Simulation summary

## SrPdSi₂Ge [C2]
MS-PBEl results
computed electronic band gap: 0.00 eV

## yttrium orthoarsenate (YAsO₄) [P6₂22]
DD-RSH-CAM results
computed electronic band gap: 9.01 eV

## (112̄0)-oriented CdZn₂S₂Te surface [P3m1], 8.1 Å film
HSE06 results
computed electronic band gap: 2.45 eV

## Ti₂NbCN₂ [I4/mmm]
HSE12 results
computed electronic band gap: 0.00 eV